ordered AlAs0.75Sb0.25 (P-4m2); PBEsol+D3(BJ); computed Eg^dir: 0.959 eV